Formula	Symmetry	Functional	Enthalpy of mixing ΔH_mix from the I4/mmm end members GdTi₂Ir₂ and LuTi₂Ir₂ [meV atom⁻¹]	Poisson's ratio (Hill)	Polycrystalline P-wave velocity [km/s]	Transverse sound velocity v_t of the polycrystalline aggregate [km/s]	θ_D^el [K]
Gd-Lu-Ti-Ir compound GdLuTi₄Ir₄	Cmmm	GGA-PBEsol	-0.068	0.394	4.231	1.769	224.5